[DFT-r2SCAN] (11-20) Br6CaCsSb surface (P312), 3.7 Å slab: electron affinity = 4.05 eV
[DFT-PBEsol] (010) As2Ga3P surface (Cc), 5.9 Å slab: electron affinity = 4.94 eV
[DFT-PBEsol] (100) ordered In2S1.5Se1.5 surface (C2), 4.9 Å slab: electron affinity = 5.27 eV
[HISS] S2Zr, substitutional vanadium on the Zr site in a sheet, x_V = 11.1% (remark: doubtful): electron affinity = 5.40 eV
[DFT-PBEsol] (010) Cd2MgSTe2 surface (Imm2), 13.2 Å slab: electron affinity = 4.02 eV
[r2SCAN+D3(BJ)-ATM] (100) AsClNbO5Rb surface (P4/nmm), 13.4 Å slab: electron affinity = 4.21 eV
[DFT-PBEsol] SnS (P212121), (010) surface, 8.9 Å film: electron affinity = 3.89 eV; vs experiment: SnS (Pnma): electron affinity = 3.65 eV (single crystal, 300 K, XPS and IPES)
[HISS] CdPbS4Sn2 (Pm), nanosheet, 1-layer (remark: doubtful): electron affinity = 2.68 eV
[DFT-r2SCAN] (010) Au2PRbSe4 surface (I222), 8.0 Å slab: electron affinity = 3.36 eV
[DFT-HSE06] (11-20) H6LiRb2Rh surface (P-3m1), 11.8 Å slab: electron affinity = 1.46 eV
[DFT-HSE06] (10-11) CaHfO3 surface (R-3), 9.1 Å slab: electron affinity = 1.25 eV
[DFT-HSE06] (11-20) ordered Ba0.5Sr0.5O surface (P-6m2), 9.1 Å slab: electron affinity = 1.16 eV
[r2SCAN+SOC] Ag3Te (P63/mmc), (10-10) surface, 10.7 Å film: electron affinity = 4.46 eV
[DFT-r2SCAN] (11-20) hexagonal perovskite BaNiO3 surface, 11.2 Å slab: electron affinity = 3.94 eV
[r2SCAN+rVV10] (110) Ba2CaO6W surface (Fm-3m), 11.8 Å slab: electron affinity = 2.18 eV
[DFT-r2SCAN] CuInS2, (010)-oriented slab, film thickness ~8 Å, plane indexed on the ordered lattice, O replacing the outermost S atoms: electron affinity = 4.21 eV
[r2SCAN+D3(BJ)-ATM] (110) F6Fr2LuRb surface (Fm-3m), 13.6 Å slab: electron affinity = 1.25 eV
[DFT-r2SCAN] (11-20) AmF2O2Rb surface (R-3m), 8.5 Å slab: electron affinity = 3.24 eV
[mBEEF] (110) Al2SiTe surface (I-42d), 18.9 Å slab: electron affinity = 4.41 eV
[TM] (110) CuScSeSrTe2 surface (Cmcm), 7.9 Å slab: electron affinity = 3.63 eV
[vdW-DF-cx] Cd3Se2Te (Cc), (010) surface, 3.8 Å film: electron affinity = 3.93 eV
[DFT (LDA)] (11-20) O3Pb2 surface (R-3), 11.5 Å slab: electron affinity = 5.17 eV
[N12-SX] (100) AlCaN3Si surface (P2_1), 14.7 Å slab: electron affinity = 1.10 eV
[DFT-HSE06] (100) ClHfSe2Tl surface (P2_1/m), 8.2 Å slab: electron affinity = 3.65 eV
[HISS] AgAsFLa, (100)-oriented slab, thickness ≈ 8 Å, indices referred to the ordered cell: electron affinity = 3.53 eV
[rVV10] GdIS (Pmmn), nanosheet, 2L: electron affinity = 5.03 eV
[SOGGA] (010) KNaO2Tl2 surface (Cm), 3.5 Å slab: electron affinity = 1.35 eV
[HISS] HfTi2SiC4 (P3m1), (11-20) surface, 6.7 Å film: electron affinity = 2.69 eV
[DFT-PBEsol] InScO3 (P63/mmc), (11-20) surface, 3.4 Å film: electron affinity = 3.44 eV
[DFT-HSE06] (010) BrNaO2S surface (P2_1/m), 5.5 Å slab: electron affinity = 4.33 eV
[TM] (100) HfN2OZr surface (I4mm), 8.0 Å slab: electron affinity = 2.29 eV
[DFT (LDA)] (010) CdMgTe3Zn surface (Imm2), 4.5 Å slab: electron affinity = 3.40 eV